cubic Si (space group Fd-3m), cleavage fracture on a (100) plane decorated with In_Si substitutional defects, 1.69 In per nm² or 1 per 4 primitive cells of the plane, neutral cell, cut between atomic planes 1.36 Å apart, with In in the crystal before cleaving by r2SCAN meta-GGA (remark: on a k-mesh that may miss the band edges) → calculated bandgap with any defect states taken into account 0.00 eV